Computed values

formula & space group & system & theory & remark & substitutional energy [eV] \\
\hline
CaPtAl4 & P21/m & Pb substituting for Al (4-fold site), 1 in 16 & r2SCAN & - & 1.44 \\
GaInSSe & P2/m & magnesium dopant on an indium site, 1 in 8 & HSE06 & doubtful: it includes the strain energy of another functional's geometry & 0.52 \\
D019 InTi3 & - & palladium dopant on an indium site, 1 in 6 & r2SCAN & - & 0.44 \\
α-cadmium diphosphide & - & manganese dopant on a phosphorus site (site 2 of 2), 1 in 16 & TM & doubtful: it includes the strain energy of another functional's geometry & 2.33 \\
GeS2 & Fdd2 & Sn substituting for Ge (site 1 of 2), 1 in 12 & PBEsol & - & 0.04 \\
low-temperature orthorhombic lanthanum cuprate & - & gallium dopant on a copper site, 1 in 4 & r2SCAN & - & -2.26 \\
Mg3N8Si3Y2 & Pm & tin dopant on a silicon site (site 2 of 2), 1 in 6 & r2SCAN & - & 3.70 \\
orthorhombic strontium stannate & Pnma & potassium dopant on a strontium site, 1 in 8 & r2SCAN & - & 5.12 \\
Au3InPd & C2/c & aluminum dopant on an indium site, 1 in 6 & PBEsol & - & -0.48 \\
3R β-CCuNS & R3m & germanium dopant on a copper site, 1 in 16 & LDA & doubtful: it includes the strain energy of another functional's geometry & 2.90 \\
full-Heusler GaRu2V & - & iron dopant on a ruthenium site, 1 in 16 & LDA & doubtful: it includes the strain energy of another functional's geometry & 0.18 \\
lithium niobate-type magnesium titanate & - & zirconium dopant on a titanium site, 1 in 8 & r2SCAN & - & -0.65 \\